Simulation summary

a regular Si-N bond near the interface of nitrided SiO2 on Si0.75Ge0.25(110) strained to Si (0.2 Å into the amorphous SiO2 from interface 1, total charge 0, reaction: Si-N + H2 → Si-H + H-N) was studied in HISS (remark: one path at one site in one model; may include a change elsewhere in the stack; not checked against measurements), where its initial-state energy relative to the isolated neutral site and gas-phase H2 equals 1.10 eV, its energy of the transition state with respect to the neutral site plus free H2 equals 2.29 eV and its energy of the reaction-path end point relative to the neutral site and H2 at infinite separation equals 0.19 eV. a regular Si-O bond near the interface of SiO2 on the polar faces of GaN (1.4 Å into the amorphous SiO2 from interface 2, the N face, (000-1), of GaN against SiO2, total charge 0, reaction: Si-O + H2 → Si-H + H-O) was studied in HISS (remark: one path at one site in one model; the bonds that change differ from those named; may include a change elsewhere in the stack; not checked against measurements), where its initial-state energy relative to the isolated neutral site and gas-phase H2 equals 0.02 eV, its energy of the transition state with respect to the neutral site plus free H2 equals 3.26 eV and its energy of the reaction-path end point relative to the neutral site and H2 at infinite separation equals 1.64 eV.